First-principles data

DFT-LDA predicts that an ultrathin sheet of HfTa<sub>2</sub>Te<sub>6</sub> (C2/m, monoclinic) (2L) has a work function of 4.9 eV.